Computed values

Q: What does GGA-PBE give for LuScPt2Bi2 (R3m)?
A: The V/N is 24 Å³/atom.